DFT results

According to r2SCAN on HSE06 geometries, the Mn interstitial (Mn_i) in Si (charge 0, spin 3/2, about C3v symmetry, nucleus: Si with 4 Si at 2.35 to 2.36 Å, 5.94 Å from the atom with the most spin, mean of 3 alike) (remark: the isotropic part lacks core polarization) has an isotropic hyperfine constant a(²⁹Si) of 3.65 MHz and an anisotropic HF interaction constant b for ²⁹Si (defined by A∥ = a + 2b) of -0.18 MHz.